Computed values

MnScAgCl6 in P312, No. 149 by PBEsol => ΔHf -1.4 eV atom⁻¹
Zn2RhV5 in P-4m2, No. 115 by HSE06 => computed E_gap 0.0 eV
GaNi2Y2 in Immm, No. 71, -0.75% biaxial strain in the (001) plane by PET-OMat-S (machine-learned potential) => total energy per atom referenced to zero strain 0.829 meV atom⁻¹, half-trace of the in-plane stress tensor (compression negative) -0.972 GPa
CuHf2ZrN in P4/mmm, No. 123 by PBEsol => density of states within about 0.2 eV of the Fermi energy 0.468 states/eV per atom, GH 94.32 GPa, E_VRH 238.2 GPa, elastic stiffness c11 345.4 GPa, elastic stiffness c12 85.91 GPa, elastic stiffness c13 75.53 GPa
Hg5Be3S6Se2 in P3m1, No. 156 by HSE06 => computed smallest direct gap 0.332 eV
TaTe2H in R3m, No. 160 by LDA => incompressibility 47 GPa
HfS in P63/mmc, No. 194, on the lattice of TiS by AM05 => density of states within about 0.2 eV of the Fermi energy 0.408 states/eV per atom, average vF 4.598 10⁵ m/s
Al2InN3 in I-4m2, No. 119 by HSE06 => computed smallest direct gap 2.944 eV